First-principles data

Task: estimate the HSE06 result for Mg on B's site next to O on N's site in h-BN in P63/mmc (at the measured lattice, charge +1, spin 1/2, about Cs symmetry, nucleus: B with 3 N at 1.43 to 1.47 Å, 1.43 Å from the atom with the most spin, mean of 2 alike).
Answer: e²qQ/h for ¹¹B 3.62 MHz, nuclear quadrupole coupling asymmetry η 0.04, atomic spin population (Voronoi partitioning) 0.010 electrons and site-projected net spin of p character (PAW sphere) 0.004 electrons